formula & theory & formation energy [eV/atom] \\
\hline
orthorhombic CsPbBr$_3$ & PBE & -1.3 \\